| compound | symmetry | method | n-type doping limit below the conduction-band bottom [eV] | p-type doping limit above the valence-band top [eV] |
|---|---|---|---|---|
| ZrPdSn | F-43m | the study of doping limits (r²SCAN+rVV10, against HSE06's band edges) | -0.82 | -0.55 |